First-principles data

monoclinic MoYN3 in C2/c, monoclinic by r²SCAN -> G 43 GPa, modulus of elasticity in tension 105 GPa
CaAuSn in Imm2 by r²SCAN -> G 34 GPa, modulus of elasticity in tension 86 GPa